Within DFT-HSE06, an H interstitial near the HfO2/GaN(0001) interface (N-face (000-1) GaN/HfO2 interface 2, 5.1 Å on the GaN side, bonded to 1 N in charge state +1, to 3 Ga in charge state -1) (remark: one site in one model; a metastable level; this method missed its lab check) is found to have a 0/-1 CTL relative to the GaN VBM of 1.82 eV, a conduction band minimum of GaN minus the (0/-1) charge transition level of 1.39 eV, a thermodynamic charge-state transition energy (0/-1) measured from the valence band top of amorphous HfO2 of 2.45 eV and a trap depth below the conduction band of amorphous HfO2, 0/-1 transition of 3.10 eV.

Within RPBE on r²SCAN geometries, Y migration by the vacancy mechanism in IrSi [Pnma] (on Ir's site, paired with a vacancy of Ir, axes b < a < c) (remark: not checked against measurements; the host rearranges differently round the pair and the lone vacancy; in the lowest pair an atom of Si has filled the Ir vacancy and left its own site empty) is found to have a solute–vacancy binding enthalpy at 0 K (positive when the pair is bound) of 0.66 eV.